Computed values

Within r2SCAN+rVV10, polar orthorhombic Hf0.5Zr0.5O2 (Pca2₁) with N on 9.38% of anion sites, charge-compensated by vacancies on 4.69% of O sites (fully relaxed Hf16Zr16O55N6 supercell, one special quasi-random structure) (remark: a more distorted form of the stress-free polar phase is lower) is found to have an effective coordination number of nitrogen of 3.8 and an average length of bonds to N of 2.146 Å.
wurtzite-type AlN with strontium substituted on 12.5% and tin on 12.5% of the cation sites (fully relaxed Al36Sr6Sn6N48 supercell, one special quasi-random structure) was studied in r2SCAN+rVV10, where its effective coordination number of nitrogen equals 3.5 and its average length of bonds to N equals 1.930 Å.
Within r2SCAN+rVV10, rock-salt GaN co-doped with 8.33 at.% Mg and 8.33 at.% Ti (cation basis) (fully relaxed Ga40Mg4Ti4N48 supercell, one special quasi-random structure) is found to have an effective coordination number of nitrogen of 5.9 and an average length of bonds to N of 2.108 Å.
Within r2SCAN+rVV10, wurtzite GaN with Zn on 16.7% of the cation sites and Si on 16.7% of the cation sites ((0001) film at -2% biaxial strain, one quasi-random Ga32Zn8Si8N48 cell) is found to have an effective coordination number of nitrogen of 3.7 and an average length of bonds to N of 1.884 Å.
zincblende Al0.83Sc0.17N with 2.08% Y cation substitution (fully relaxed Al39Sc8YN48 supercell, one special quasi-random structure) was studied in r2SCAN+rVV10, where its effective coordination number of nitrogen equals 3.9 and its average length of bonds to N equals 1.924 Å.
wurtzite-structure Al0.75Sc0.25N with 8.33% of its cation sites occupied by Ga (fully relaxed Al32Sc12Ga4N48 supercell, one special quasi-random structure) was studied in r2SCAN+rVV10, where its effective coordination number of nitrogen equals 3.8 and its average length of bonds to N equals 1.934 Å.
Within r2SCAN+rVV10, wurtzite AlN with Zn on 16.7% of the cation sites and Si on 16.7% of the cation sites ((0001) film at +1% biaxial strain, one quasi-random Al32Zn8Si8N48 cell) is found to have an effective coordination number of nitrogen of 3.7 and an average length of bonds to N of 1.875 Å.
wurtzite GaN with Ca on 8.33% of the cation sites and Sn on 8.33% of the cation sites (stress-free, one quasi-random Ga40Ca4Sn4N48 cell) was studied in r2SCAN+rVV10, where its effective coordination number of nitrogen equals 3.8 and its average length of bonds to N equals 1.968 Å.
Zr-substituted wurtzite Al0.75Sc0.25N (cation-site fraction 6.25%) with compensating cation vacancies (cation-site fraction 2.08%) ((0001) film, equibiaxial strain -1%, one SQS realization, cell contents Al32Sc12Zr3N48) was studied in r2SCAN+rVV10, where its effective coordination number of nitrogen equals 3.7 and its average length of bonds to N equals 1.935 Å.
Within r2SCAN+rVV10, the zinc-blende phase of Al0.67Sc0.33N in which magnesium substitutes for 8.33% of the cations and oxygen for 8.33% of the anions (fully relaxed Al28Sc16Mg4N44O4 supercell, one special quasi-random structure) is found to have an effective coordination number of nitrogen of 3.8, an average length of bonds to N of 1.955 Å, an effective coordination number of oxygen of 3.8 and an average length of bonds to O of 1.990 Å.
Within r2SCAN+rVV10, wurtzite-type AlN with calcium substituted on 25% and zirconium on 25% of the cation sites (fully relaxed Al24Ca12Zr12N48 supercell, one special quasi-random structure) is found to have an effective coordination number of nitrogen of 3.2 and an average length of bonds to N of 1.981 Å.
Within r2SCAN+rVV10, wurtzite-type AlN with boron substituted on 16.7% and lutetium on 16.7% of the cation sites (fully relaxed Al32B8Lu8N48 supercell, one special quasi-random structure) is found to have an effective coordination number of nitrogen of 2.8 and an average length of bonds to N of 1.773 Å.